First-principles data

amorphous Al2O3 on amorphous InGaZnO4, Al atom (bonded to 4 O at 1.77 to 1.85 Å and 1 Cl at 2.36 Å; bonded to the added Cl; 0.3 Å into the amorphous InGaZnO4 from the interface) at an O vacancy with added 2 Cl (charge 0; 0.4 Å into the amorphous InGaZnO4 from the interface) in a stack by hybrid DFT (HSE06) (remark: one small model of the interface; includes a wider rearrangement of the stack) → q_Al (IAO, ground state) 1.18 e
Si(001) with an overlayer of Al₂O₃, Al atom (bonded to 5 O at 1.82 to 1.92 Å; 1.9 Å from the defect's centre; 4.9 Å into the amorphous Al2O3 from the interface) at an O vacancy (charge +2; 4.3 Å into the amorphous Al2O3 from the interface) in a stack by hybrid DFT (HSE06) (remark: one small model of the interface; includes a wider rearrangement of the stack; an unsure alignment) → q_Al (IAO, ground state) 1.32 e
Si₃N₄/Al₀.₂₅Ga₀.₇₅N structure with polar interfaces, Al atom (bonded to 4 N at 1.85 to 1.95 Å; 4.3 Å from the defect's centre; 1.3 Å into the Al0.25Ga0.75N from the interface at the N face (000-1) of Al0.25Ga0.75N) at interstitial H (charge +1; 5.1 Å into the Al0.25Ga0.75N from the interface at the N face (000-1) of Al0.25Ga0.75N) in a stack by hybrid DFT (HSE06) (remark: one small model of the interface) → q_Al (IAO, ground state) 1.12 e
a-Al₂O₃ on a-In₃GaZn₂O₈, Al atom (bonded to 4 O at 1.73 to 1.85 Å; 2.5 Å from the defect's centre; 5.1 Å into the amorphous Al2O3 from the interface) at an O vacancy with added F (charge +1; 5.1 Å into the amorphous Al2O3 from the interface) in a stack by hybrid DFT (HSE06) (remark: one small model of the interface) → q_Al (IAO, ground state) 1.36 e